[r²SCAN] AlInZnZr in Pmmm, #47: ΔHf = -0.41 eV atom⁻¹
[r2SCAN+rVV10] GeS3Sc in P-31m, #162: ΔHf = -1.23 eV atom⁻¹
[r2SCAN+rVV10] Cs2LiAlCl6 in P-3m1: ΔHf = -2.20 eV atom⁻¹
[r2SCAN+rVV10] Ba2ClKS4Sn in I4/mcm, #140: ΔHf = -1.82 eV atom⁻¹
[r2SCAN+rVV10] IrScSn in Pnma, #62: ΔHf = -0.79 eV atom⁻¹
[r2SCAN+rVV10] Cl4NbOZn in Cm, #8: ΔHf = -1.81 eV atom⁻¹
[GGA-PBEsol] C8Cd3Si8 in P3m1, #156: ΔHf = -0.19 eV atom⁻¹
[r²SCAN] CGeRe2Y in Cmcm, #63: ΔHf = -0.36 eV atom⁻¹
[r²SCAN] Li2Te3Ti in C2/m, #12: ΔHf = -0.95 eV atom⁻¹
[r²SCAN] CsSb2Zn in P21/c, #14: ΔHf = -0.37 eV atom⁻¹
[r²SCAN] B2GdRh3 in P6/mmm, #191: ΔHf = -0.75 eV atom⁻¹
[r2SCAN+D4] Ga4(NH3)(NH2)Cl9 in P1: ΔHf = -1.05 eV atom⁻¹
[HSE] gamma-copper(I) chloride: ΔHf = -0.65 eV atom⁻¹; vs lab value: formation enthalpy -0.711 eV/atom (nantokite, 298 K)
[r²SCAN] CaNb2B6 in P6/mmm: ΔHf = -0.66 eV atom⁻¹
[r2SCAN+D4] Cl4NbO2Zr in P-1, #2: ΔHf = -2.39 eV atom⁻¹
[r²SCAN] n = 3 Ruddlesden-Popper Ca4O10Ti3: ΔHf = -3.42 eV atom⁻¹; vs lab value: formation enthalpy -3.4536 eV/atom (298 K)
[r2SCAN+rVV10] CCl2Nb2Pb in P-3m1, #164: ΔHf = -1.02 eV atom⁻¹
[r²SCAN] Cd3ZnGe4O12 in I41/a: ΔHf = -1.68 eV atom⁻¹
[r²SCAN] BaOs4Bi12 in Im-3: ΔHf = 0.12 eV atom⁻¹
[r²SCAN] CuLaSi in P63/mmc, #194: ΔHf = -0.67 eV atom⁻¹
[GGA-PBEsol] AgLi2Sn2 in I41/amd, #141: ΔHf = -0.34 eV atom⁻¹
[r2SCAN+D4] RhTe3 in Pnnm, #58: ΔHf = -0.33 eV atom⁻¹
[r2SCAN+D4] scandium oxyfluoride in R-3m, #166: ΔHf = -4.06 eV atom⁻¹
[r²SCAN] Au2TiZn in P4/mmm, #123, no spin: ΔHf = -0.24 eV atom⁻¹
[r²SCAN] Lu2IrPd in Pmc21: ΔHf = -0.94 eV atom⁻¹
[r2SCAN+rVV10] GaInS2 in P-1, #2: ΔHf = -0.69 eV atom⁻¹
[r²SCAN] Ti2MoGeC2 in P63/mmc: ΔHf = -0.63 eV atom⁻¹
[r²SCAN] LiP5 in Cmc21: ΔHf = -0.21 eV atom⁻¹
[r²SCAN] LiMgH3 in R3c: ΔHf = -0.34 eV atom⁻¹
[r²SCAN] BaSn6Sr in P-6m2, #187: ΔHf = -0.43 eV atom⁻¹
[r²SCAN] LaCdInGa2 in I-4m2: ΔHf = -0.51 eV atom⁻¹
[r2SCAN+rVV10] Hf(CN2)2 in P2/c: ΔHf = -0.58 eV atom⁻¹